Computed values

PBEsol on HSE06 geometries gives a manganese-for-gallium substitution next to a phosphorus-for-nitrogen substitution in wurtzite GaN (charge +2, spin 1, about C3v symmetry, nucleus: Ga with 3 N at 1.92 Å and 1 P at 2.27 Å, 3.7 Å from the atom with the most spin, mean of 3 alike) (remark: the isotropic part lacks core polarization) an isotropic ⁶⁹Ga hyperfine coupling a of 9.97 MHz and an axial ⁶⁹Ga hyperfine coupling b (A∥ = a + 2b) of 3.43 MHz.
DFT-HSE06 gives an aluminum-for-gallium substitution next to a lithium-for-gallium substitution in monoclinic Ga2O3 (charge 0, spin 1, on the Ga site with 4 O at a mean 1.84 Å and the Ga site with 6 O at a mean 2.00 Å, about C1 symmetry, nucleus: Ga with 4 O at 1.81 to 1.90 Å, 4.69 Å from the atom with the most spin) (remark: the isotropic part lacks core polarization) an isotropic ⁶⁹Ga hyperfine coupling a of -40.0 MHz and an axial ⁶⁹Ga hyperfine coupling b (A∥ = a + 2b) of 0.67 MHz.
DD-PBE0 on HSE06 geometries gives a gallium-for-aluminum substitution next to a zinc-for-aluminum substitution in α-Al2O3 (charge 0, spin 1/2, about C1 symmetry, nucleus: Ga with 6 O at 1.89 to 2.09 Å, part of the defect, 4.26 Å from the atom with the most spin) (remark: HSE06, which gave the structure, may spread the hole too far; the isotropic part lacks core polarization) an isotropic ⁶⁹Ga hyperfine coupling a of -7.30 MHz and an axial ⁶⁹Ga hyperfine coupling b (A∥ = a + 2b) of 0.22 MHz.
DD-PBE0 on HSE06 geometries predicts that a silicon-for-arsenic substitution next to an arsenic monovacancy in zinc blende GaAs (space group F-43m) (charge -1, spin 1/2, about C1 symmetry, nucleus: Ga with 4 As at 2.45 to 2.46 Å, 4.13 Å from the atom with the most spin) (remark: this charge is never the stable one; the isotropic part lacks core polarization) has an isotropic ⁶⁹Ga hyperfine coupling a of 155 MHz and an axial ⁶⁹Ga hyperfine coupling b (A∥ = a + 2b) of 5.75 MHz.